Calculations on a Sr–Ti defect pair (Sr_Hf–Ti_Hf) in ordered Hf₀.₅Zr₀.₅O₂ (Pc) (polar orthorhombic phase, Hf and Zr in alternate (001) planes, charge -2, atom: Sr with 8 O at 2.26 to 3.05 Å, part of the defect) with r2SCAN meta-GGA yield a ground-state partial charge on strontium from Bader analysis of 1.59 e.
With r²SCAN+rVV10, we obtain for one Sr atom on free-standing monolayer GaS with one S vacancy in the upper face (where it lands from above) an electrons lost by Sr according to Bader charge analysis of 1.53 e, a m_Hirshfeld(Sr) of 0.00 Bohr magnetons, a net spin moment of 0.0 Bohr magnetons, a shortest Sr-S distance of 2.72 Å and a shortest Sr-Ga distance of 3.02 Å.